Simulation summary

compound	functional	remark	result
O diffusion along the Σ13 (510)[001] symmetric tilt grain boundary in bcc W	RPBE	the same calculation in r2SCAN missed its lab check	O interstitial migration barrier along [001] 0.78 eV; O interstitial migration barrier along [1-50] 3.25 eV
diffusion of oxygen along the Σ3 (111)[1-10] symmetrical tilt grain boundary in face-centered cubic iridium	r2SCAN	this method missed its lab check	O interstitial migration barrier along [1-10] 2.41 eV; O interstitial migration barrier along [11-2] 2.41 eV